amorphous Al2O3 with 7.2 OH per nm², MoO2Cl2 adsorbed on a full inhibitor layer of isopropanol (bound by iPrOH + OH* → C3H7O* + H2O; 3.6 per nm²), 1.11 nm² cell; r2SCAN+rVV10 (remark: one patch of a glass that a learned potential made; the slab has a lower form); shortest distance from the molecule's Cl to the surface's H: 2.05 Å; shortest distance from the molecule's Mo to an inhibitor's O: 2.03 Å; height of the precursor's Mo above the undisturbed layer's top heavy atom: -0.8 Å; net Bader charge of the adsorbed molecule: -0.22 e
a-SiO₂ with a surface OH coverage of 4.1 per nm², MoCl5 adsorbed on a full inhibitor layer of 2,2,6,6-tetramethyl-3,5-heptanedione (enol) (bound by Hthd + OH* → C11H19O2* + H2O; 1.4 per nm²), less one molecule per cell,, 1.45 nm² cell; r2SCAN+rVV10 (remark: one patch of a glass that a learned potential made; the slab has a lower form); shortest distance from the molecule's Cl to the surface's H: 2.09 Å; shortest distance from the molecule's Mo to the surface's O: 2.23 Å; height of the precursor's Mo above the undisturbed layer's top heavy atom: -1.0 Å; net Bader charge of the adsorbed molecule: -0.07 e
amorphous Si₃N₄ surface with 4.3 NH₂ nm⁻² and 4.3 NH nm⁻², chlorotrimethylsilane adsorbed, 1.16 nm² cell; r2SCAN+rVV10 (remark: one patch of a glass that a learned potential made; the slab has a lower form); shortest distance from the molecule's Cl to the surface's H: 2.70 Å; net Bader charge of the adsorbed molecule: 0.00 e
amorphous HfO2 with 6.7 OH per nm², HfCl4 adsorbed on a full inhibitor layer of butylamine (bound by BuNH2 + OH* → C4H10N* + H2O; 4.2 per nm²), 1.19 nm² cell; r2SCAN+rVV10 (remark: it binds more strongly between the inhibitors; one patch of a glass that a learned potential made); shortest distance from the molecule's Cl to the surface's H: 2.27 Å; shortest distance from the molecule's Hf to an inhibitor's N: 2.23 Å; height of the precursor's Hf above the undisturbed layer's top heavy atom: -1.6 Å; net Bader charge of the adsorbed molecule: -0.15 e
amorphous TiO2 with 4.1 OH per nm², MoCl5 adsorbed on a full inhibitor layer of bis(dimethylamino)dimethylsilane (bound by SiMe2(NMe2)2 + H* → SiC4H12N* + C2H7N; 2.0 per nm²), less one molecule per cell,, 1.46 nm² cell; r2SCAN+rVV10 (remark: one patch of a glass that a learned potential made); shortest distance from the molecule's Cl to the surface's H: 2.31 Å; shortest distance from the molecule's Cl to the surface's Ti: 2.51 Å; shortest distance from the molecule's Mo to the surface's O: 1.93 Å; height of the precursor's Mo above the undisturbed layer's top heavy atom: -0.7 Å; net Bader charge of the adsorbed molecule: -0.24 e
amorphous Ta2O5 with 4.7 OH per nm², MoCl5 adsorbed on a full inhibitor layer of ethanol (bound by EtOH + OH* → C2H5O* + H2O; 4.7 per nm²), less one molecule per cell,, 1.27 nm² cell; r2SCAN+rVV10 (remark: it binds more strongly between the inhibitors; one patch of a glass that a learned potential made; the slab has a lower form); shortest distance from the molecule's Cl to the surface's H: 1.91 Å; shortest distance from the molecule's Mo to an inhibitor's O: 2.11 Å; height of the precursor's Mo above the undisturbed layer's top heavy atom: 0.0 Å; net Bader charge of the adsorbed molecule: -0.21 e